Simulation summary

## SnPtSSe3 in P3m1, Sb substituting for S, 1 in 4
rSCAN results
density of states within about 0.4 eV of the Fermi level: 0.187 states/eV per atom

## fcc palladium, (110) facet, 9.6 Å thick film
PET-MAD-S 1.6 (machine-learned potential) results
surface energy: 1.8 J/m2
observed: Pd (fcc, Fm-3m): mean surface energy 2.1 J/m²

## IrCo2 in P-3m1
DFT (PBE) results
volume: 12 Å³/atom

## BP, S substituting for P in a sheet, 1 in 16
DFT (r2SCAN) results
lattice constant a: 3.195 Å
height between the outermost atoms: 0.000 Å
mean distance from the doped site to its 3 nearest neighbours: 1.846 Å
change in area per atom: -0.330 %

## ilmenite zinc metastannate, Bi-for-Sn substitution, 1/8 substitution
MACE-MPA-0 (machine-learned potential) results
substitution energy: 2.3 eV

## TiHf2Pb3O9 in P3m1, No. 156
DFT (PBEsol) results
remark: doubtful
mean electron effective mass: 0.37 m_e

## rock-salt yttrium nitride, (110) facet, 6.9 Å thick film
DFT (r2SCAN) results
ionization energy: 2.9 eV

## MnP-type nickel monosilicide, (001) facet, 11.0 Å thick film
DFT (r2SCAN) results
surface energy: 2.1 J/m2

## Heusler Rh2MnGe in Fm-3m, No. 225
DFT (PBEsol) results
volume: 13 Å³/atom

## Sn4S3Se in Pm, sheet, 2 layers
rev-vdW-DF2 results
remark: doubtful
ionization energy: 4.4 eV

## SnSi2Ge3 in Cm, No. 8, (010) facet, 8.1 Å slab, dangling bonds saturated with H
hybrid DFT (HSE06) results
ionization energy: 5.0 eV

## Ti2HfN3 in P-3m1, No. 164, (10-10) facet, 7.9 Å thick film
DFT (LDA) results
remark: doubtful: the average over energy may be far from the value at the Fermi level itself, and can even change the other way
density of states within about 0.2 eV of the Fermi level: 0.510 states/eV per atom

## Sn2CdCl6 in P-31m, No. 162
DFT (LDA) results
mean electron effective mass: 0.37 m_e

## Pb3Ca in Pm-3m, No. 221
DFT (PBEsol) results
remark: doubtful: the cell and its end members may not have kept one structure
energy of mixing from Ca and Pb in the Fm-3m structure: -355.4 meV/atom

## MoSiC2 in P-4m2, No. 115
DFT (PBE) results
remark: doubtful: the cell and its end members may not have kept one structure
energy of mixing from SiC and MoC in the F-43m structure: 323.3 meV/atom

## Sb2SeTe2 in Pm, No. 6, two-dimensional (2D) nanosheet, 2L
DFT (LDA) results
remark: doubtful
ionization energy: 5.3 eV

## Si2CGe in P-4m2, No. 115, N-for-C substitution, 1/8 substitution
GFN1-xTB (tight binding) results
density of states within about 0.4 eV of the Fermi level: 0.097 states/eV per atom

## CuBa2O3, (001) thin film, slab thickness of about 13 Å, indexed in the ordered cell, Ba atoms nearest the surface replaced with Sr
DFT (PBEsol) results
work function: 2.3 eV

## Zr3HfO8 in Amm2, No. 38
DFT (PBEsol) results
static dielectric constant: 52

## AgCa in Cmcm, No. 63, neutral Ag vacancy defect, supercell of 24 atoms
DFT (PBEsol) results
density of states within about 0.4 eV of the Fermi level: 0.572 states/eV per atom

## Ga3InTeSe3 in P3m1, No. 156
PBE+D3(BJ) results
lattice constant a: 3.908 Å
lattice constant c: 16.29 Å

## SnPb2S2Se in P3m1, No. 156
DFT (PBE) results
lowest optical phonon at the zone centre (negative if imaginary): 10.88 cm⁻¹

## LaSiGeTaO8 in I-4m2, No. 119
MACE-MPA-0+D3(BJ) (machine-learned potential) results
bulk modulus: 198 GPa

## Zn2SSe in R3m, No. 160, (11-20) facet, 7.9 Å thick film
Stillinger-Weber (force field) results
surface energy: 1.0 J/m2